Computed values

With HSE06, we obtain for Mg3MoO6 [R3] a calculated electronic band gap of 3.83 eV.